1. alpha-cristobalite SiO2 (101) surface bearing 4.9 F per square nanometre, ligand transfer F* + Si(CH3)3(OCH3) → OCH3* + SiF(CH3)3, which hands OCH3 to a top Si atom (originally bonded to 3 O and 1 F), 1.63 nm² cell: r²SCAN+rVV10 oxygen-silicon distance in the transition-state geometry, for the bond that forms 1.71 Å, silicon-fluorine distance in the transition-state geometry, for the bond that forms 1.85 Å, silicon-oxygen distance in the transition-state geometry, for the bond that breaks 2.08 Å, fluorine-silicon distance in the transition-state geometry, for the bond that breaks 1.92 Å, lower bound on the imaginary frequency of the transition state 133 cm-1